Calculated properties

Q: What does DFT (r2SCAN) give for LaMgSn6 (P4/mmm, tetragonal)?
A: The rigidity modulus is 20.9 GPa, the Young's modulus (Y) is 55.8 GPa, the Poisson's ratio ν is 0.33, the mass density is 6.85 g/cc, the inverse volume compressibility is 55.8 GPa and the Ranganathan–Ostoja-Starzewski anisotropy index is 0.29.

Q: What does r²SCAN+rVV10 give for TaWTe4 (Cm, monoclinic)?
A: The absorptive part of the interband relative permittivity at 3 eV is 11 and the absorptive part of the interband relative permittivity at 5 eV is 13.